Calculated properties

We ran PET-MAD (a learned potential) on a Σ5 twist (100) grain boundary in Cu with its tight atom taken out, in a 2-fold cell and found that its energy of segregation per defect is -0.0734 eV, its grain boundary excess energy is 1.09 J m-2 and its excess free volume is 0.395 Å.

When Sb for Si in the film (site 5, with 6 Ti and 2 Si as neighbours) at a contact of amorphous Ti0.50Si0.50 on Si, sample 23 is calculated with r2SCAN (VASP, relaxed), the E<sub>seg</sub> relative to the bulk is -0.283 eV, the electron SBH shift is 0.0281 eV and the volume increase due to the dopant is 5.15 Å³.

We ran HSE06 + spin-orbit coupling on Sn for Si in plane 4 (site 1, with 4 Si as neighbours) at a contact of amorphous Mo0.33Si0.67 on Si, sample 3 and found that its E<sub>seg</sub> relative to the bulk is 0.324 eV and its electron SBH shift is -0.0622 eV.

We ran PET-MAD (a learned potential) on a (10-12) Ru GB with S solute occupying the substitutional site with less free volume and found that its energy of segregation per defect is -1.14 eV, its grain boundary excess energy is -0.326 J m-2 and its excess free volume is 0.647 Å.

We ran a tunnelling model on r2SCAN (VASP, relaxed) on Sb for Si in plane 1 (site 1, with 1 Ni and 3 Si as neighbours) at a contact of amorphous Ni0.50Si0.50 on Si, sample 4 and found that its log₁₀(ρ<sub>c</sub> in Ω·cm²) is -9.06.

We ran a tunnelling model on HSE06 + spin-orbit coupling on the B dopant occupying Si site 1 in layer 1 of an amorphous Ti<sub>0.50</sub>(Si,Ge)0.50 contact to Si<sub>0.5</sub>Ge<sub>0.5</sub> (2 Ge and 2 Si nearest neighbors, sample 13) and found that its log₁₀(ρ<sub>c</sub> in Ω·cm²) is -8.90.

We ran PET-MAD (a learned potential) on antimony diffusing via Si⁰–Si³⁺–O at the SiO<sub>2</sub>/Si(111) interface (model A, entry 30, Si–Si bond length 2.39 Å, Si–O–Si bond angle 136°) and found that its energy of formation relative to the atom in the silicon crystal is 2.59 eV and its energy change ΔE of the diffusion jump is 1.04 eV.

When O on Os(0001) under -1% strain is calculated with HSE06 (our DFT code, free layers: 2, layers: 4, vacuum ang: 18), the energy of adsorption of oxygen at 1/4 ML surface coverage is -2.69 eV, the differential O adsorption energy from 1/4 to 1/2 ML is -2.08 eV and the Φ(1/4 ML) − Φ(clean) is 0.02 eV.

We ran HSE06 + spin-orbit coupling on the Al-doped a-Ti<sub>0.50</sub>(Si,Ge)0.50/Si<sub>0.5</sub>Ge<sub>0.5</sub> contact (sample 9, dopant on Ge site 3 in plane 5, with 3 Ge and 1 Si neighbors) and found that its E<sub>seg</sub> relative to the bulk is -0.474 eV and its electron SBH shift is 1.07 eV.

We ran CCSD(T) at the basis limit on the insertion of CHF into H3C-GeH3 and found that its insertion barrier ΔE‡ is 46.60 kJ/mol, its ΔE of reaction is -330.83 kJ/mol and its ΔE<sub>ST</sub> of the inserting species is 66.52 kJ/mol.

When the insertion of GaH into H3Si-SH is calculated with CCSD(T) (Psi4, basis: jun-cc-pV(T+d)Z), the complex binding energy is 18.49 kJ/mol, the insertion barrier ΔE‡ is 61.22 kJ/mol and the ΔE of reaction is -118.55 kJ/mol.

When chemisorbed oxygen on Ag/Os(0001) capped with one monolayer of Os (+4% strain) is calculated with PET-MAD (a learned potential), the energy of adsorption of oxygen at 1/4 ML surface coverage is -5.20 eV, the differential O adsorption energy from 1/4 to 1/2 ML is -3.78 eV, the O adsorption energy (θ = 1/2 → 1 ML) is -3.02 eV and the ν<sub>⊥</sub>(O) at 1/4 ML is 428 1/cm.

We ran PET-MAD (a learned potential) on a Σ13(134) GB in Ir with H_i (site 2) + H_i (site 3) + S_Ir (roomy site) + Si_Ir (tight site) and found that its energy of segregation per defect is -0.753 eV, its grain boundary excess energy is 0.412 J m-2 and its excess free volume is 1.18 Å.

When a Σ5 twist (100) grain boundary in Co, second form, with B in hole 1 and S for its roomy atom is calculated with PET-OMATPES (a learned potential), the energy of segregation per defect is -1.83 eV, the grain boundary excess energy is -0.279 J m-2 and the excess free volume is 0.776 Å.

When a Σ27(115) grain boundary in Rh with P at interstitial site 1, F at interstitial site 2 and substitutional F at the loose site is calculated with PET-MAD (a learned potential), the energy of segregation per defect is -1.90 eV, the grain boundary excess energy is -3.61 J m-2 and the excess free volume is 2.10 Å.

We ran HSE06 + spin-orbit coupling on As for Si in plane 1 (site 1, with 1 Co and 3 Si as neighbours) at a contact of amorphous Co0.50Si0.50 on Si, sample 2 and found that its E<sub>seg</sub> relative to the bulk is -0.986 eV and its electron SBH shift is -0.264 eV.

We ran PET-MAD (a learned potential) on a Σ11(113) grain boundary in Ir with C in hole 1, in a 2-fold cell and found that its energy of segregation per defect is -0.544 eV, its grain boundary excess energy is 0.0968 J m-2 and its excess free volume is 0.309 Å.

When a substitutional selenium dopant at the a-Ti<sub>0.50</sub>(Si,Ge)0.50-on-Si<sub>0.5</sub>Ge<sub>0.5</sub> contact (wide sample 3, atomic layer 2, Si site 1, neighbouring atoms: 1 Ge and 3 Si) is calculated with r2SCAN (VASP, relaxed), the E<sub>seg</sub> relative to the bulk is -1.62 eV, the electron SBH shift is -0.182 eV and the volume increase due to the dopant is 6.30 Å³.

When a Σ13(510) grain boundary in Cu with O at interstitial sites 1 and 2 is calculated with PET-MAD (a learned potential), the energy of segregation per defect is -1.20 eV, the grain boundary excess energy is -0.247 J m-2 and the excess free volume is 0.647 Å.

We ran PET-MAD (a learned potential) on the Si(110)/SiO<sub>2</sub> interfacial Ge hop (path Si(0)-C-CH<sub>2</sub>, Si(1+) replaced by C, O replaced by CH<sub>2</sub>, model A, entry #46, Si-Si 2.36 Å, Si-O-Si 146 deg, strain +0.2%) and found that its energy change ΔE of the diffusion jump is -0.578 eV and its E<sub>m</sub> is 1.50 eV.

We ran RPA (VASP) on oxygen on the (111) face of platinum and found that its energy of adsorption of oxygen at 1/4 ML surface coverage is -1.15 eV, its differential O adsorption energy from 1/4 to 1/2 ML is -0.564 eV and its O adsorption energy (θ = 1/2 → 1 ML) is 0.443 eV.

When the Co Σ5(310) GB with interstitial B (site 1) and substitutional B (compressed site) is calculated with PET-OMATPES (a learned potential), the energy of segregation per defect is -1.78 eV, the grain boundary excess energy is -1.47 J m-2 and the excess free volume is 0.541 Å.

When the insertion AlF + H<sub>3</sub>Sn–OH → H<sub>3</sub>Sn–AlF–OH is calculated with OrbMol (a learned potential, on PBE0 structures), the complex binding energy is 84.13 kJ/mol, the insertion barrier ΔE‡ is -47.34 kJ/mol and the ΔE of reaction is -133.87 kJ/mol.

When an O adlayer on a monolayer W film on the Th(111) substrate is calculated with PET-MAD (a learned potential), the energy of adsorption of oxygen at 1/4 ML surface coverage is -9.08 eV, the differential O adsorption energy from 1/4 to 1/2 ML is -4.42 eV, the O adsorption energy (θ = 1/2 → 1 ML) is -3.99 eV and the ν<sub>⊥</sub>(O) at 1/4 ML is 321 1/cm.

When O<sub>ads</sub> on Ti(0001) covered with one monolayer of Al (strain = -0.5%) is calculated with PET-MAD (a learned potential), the energy of adsorption of oxygen at 1/4 ML surface coverage is -5.40 eV, the differential O adsorption energy from 1/4 to 1/2 ML is -5.62 eV, the O adsorption energy (θ = 1/2 → 1 ML) is -6.32 eV and the ν<sub>⊥</sub>(O) at 1/4 ML is 330 1/cm.

When P hopping along Si³⁺-O-Ge(for Si⁴⁺) at a Si(001)/SiO2 interface, model A (across 28: Si-O-Si 167°) is calculated with r2SCAN (CP2K, relaxed, mesh: 1), the energy of formation relative to the atom in the silicon crystal is 4.08 eV and the E<sub>m</sub> is 0.393 eV.

When C hopping along C(for Si³⁺)-C(for O)-C(for Si⁴⁺) at a Si(111)/SiO2 interface, model A (across 40: Si-O-Si 159°) at -1.0% strain is calculated with r2SCAN (VASP, on a learned potential's structure), the energy change ΔE of the diffusion jump is 0.00110 eV and the E<sub>m</sub> is 3.80 eV.

We ran PET-MAD (a learned potential) on a Σ17(410) grain boundary in Mo (structure 2) with C at interstitial site 1 and found that its energy of segregation per defect is -1.85 eV, its grain boundary excess energy is 1.35 J m-2 and its excess free volume is 0.280 Å.

We ran the mean of r2SCAN and BEEF-vdW on O* on Ta_ML/Nb/Ta(110) and found that its energy of adsorption of oxygen at 1/4 ML surface coverage is -5.05 eV, its Φ(1/4 ML) − Φ(clean) is -0.32 eV and its energy to exchange the top two layers with adsorbed oxygen is -0.12 eV/atom.

We ran kinetic Monte Carlo on r2SCAN (VASP) on O<sub>ads</sub> on Ir(111) covered with one monolayer of Pt and then dosed with 300 L of O<sub>2</sub> at 250 K and found that its oxygen coverage is 0.00 ML.

We ran r2SCAN meta-GGA on substitutional B on Si site 8 of plane 5, with 4 Si nearest neighbors, in wide sample 1 of an amorphous Ti<sub>0.50</sub>Si<sub>0.50</sub> contact to Si and found that its volume increase due to the dopant is -10.2 Å³, its residual ΔE after dopant removal is 0.00064 eV and its magnitude of the residual volume change after removing the dopant is 0.024 Å³.

We ran r2SCAN (VASP, on a learned potential's structure) on Na migrating along O-Si⁴⁺-O in a-SiO<sub>2</sub> (model D, around site 18, Si-O-Si angles 116° and 148°) and found that its energy of formation relative to the atom in the silicon crystal is -1.49 eV and its E<sub>m</sub> is 3.74 eV.